Computed values

1. α-AlF<sub>3</sub>(01-12) plus one AlF<sub>3</sub> unit, ligand transfer F* + HI → I* + HF, which hands I to the added Al atom (originally bonded to 5 F), 1.92 nm^2 surface supercell: r²SCAN+rVV10 Bader charge of the reacting Al atom at the transition state 2.62 e, Bader charge of the reacting F atom at the transition state -0.79 e, Bader charge of the reacting H atom at the transition state 0.49 e, Bader charge of the reacting I atom at the transition state -0.50 e
2. fluorinated α-Al<sub>2</sub>O<sub>3</sub>(0001), θ(F) = 10.2 nm⁻², ligand transfer F* + Sn(acac)2 → acac* + SnF(acac), which hands acac to a top Al atom (originally bonded to 2 O and 2 F), 1.37 nm^2 surface supercell: r²SCAN+rVV10 (remark: the saddle covers only part of the step; the saddle may be that of another motion; the starting site has a lower form) Bader charge of the reacting Al atom at the transition state 2.60 e, Bader charge of the reacting F atom at the transition state -0.88 e, Bader charge of the reacting Sn atom at the transition state 1.47 e